crystal; symmetry; theory; result
La2MgCu2; P4/mbm; r²SCAN; "average Bader volume of La 25.4 Å^3; average Bader volume of Mg 18.2 Å^3; average Bader volume of Cu 27.1 Å^3"
K2CrU2Se6; C2/m; r2SCAN+rVV10; "average Bader volume of K 22.3 Å^3; average Bader volume of Cr 11.7 Å^3; average Bader volume of U 21.4 Å^3; average Bader volume of Se 36.8 Å^3"
C11H11N3O; P21; r2SCAN+rVV10; "average Bader volume of C 9.8 Å^3; average Bader volume of H 5.4 Å^3; average Bader volume of O 17.9 Å^3; average Bader volume of N 14.6 Å^3"
Rb14Ba2O9; P-3; r2SCAN+rVV10; "average Bader volume of Rb 27.6 Å^3; average Bader volume of Ba 28.4 Å^3; average Bader volume of O 21.5 Å^3"
C13H15N3O2S; P-1; r2SCAN+rVV10; "average Bader volume of C 10.0 Å^3; average Bader volume of H 5.9 Å^3; average Bader volume of O 17.6 Å^3; average Bader volume of N 18.5 Å^3; average Bader volume of S 5.5 Å^3"
Sc10Sb3As3; P-62m; r²SCAN; "average Bader volume of Sc 13.8 Å^3; average Bader volume of Sb 35.6 Å^3; average Bader volume of As 31.2 Å^3"
VPd6Au3; P21/m; r²SCAN; "average Bader volume of V 10.0 Å^3; average Bader volume of Pd 15.6 Å^3; average Bader volume of Au 17.4 Å^3"
Ni2RuSe4; P-1; r²SCAN; "average Bader volume of Ni 11.4 Å^3; average Bader volume of Ru 15.2 Å^3; average Bader volume of Se 20.8 Å^3"